Computed values

| crystal | symmetry | method | result |
|---|---|---|---|
| Sc2MgO | P63/mmc | linear response in r2SCAN | EPC constant λ 0.306 |
| orthorhombic MgPtSn2 | Cmcm, orthorhombic | DFT (r2SCAN) | total magnetic moment per atom 0.00 Bohr magnetons per atom |